Calculated properties

DFT (r2SCAN) predicts that BaAl2Si2 (I4/mmm) has a stiffness coefficient c11 of 97.7 GPa, a stiffness coefficient c12 of 41.3 GPa, a stiffness coefficient c13 of 41.0 GPa, a stiffness coefficient c33 of 45.3 GPa, a stiffness coefficient c44 of 30.1 GPa and a stiffness coefficient c66 of 40.8 GPa.
hybrid DFT (HSE06) predicts that Ca₂ZnSb₂ (No. 14) has a theoretical direct band gap of 0.83 eV, a theoretical band gap with SOC of 0.61 eV and a theoretical minimum direct band gap with spin-orbit coupling of 0.61 eV.